Computed values

formula & space group & case & method & remark & result \\
\hline
IrTe5 & C2/m & (010)-oriented surface, slab thickness = 10.2 Å & r2SCAN+SOC & doubtful: it includes the strain energy of another functional's geometry & E_surf 0.6 J m⁻² \\
BeCd3Te4 & I-42m & Au_Cd (site 1 of 2), 1 of 15 replaced & r2SCANh & doubtful & total spin magnetic moment of the cell 1 μB \\
Zr5C2N3 & I4/mmm & (110)-oriented surface, slab thickness = 4.6 Å & HSE & - & E_vac − EF 2.3 eV \\
Fe2CoNi & Pmmm & - & vdW-DF2 & - & net magnetic moment μ 1.8 Bohr magnetons per atom \\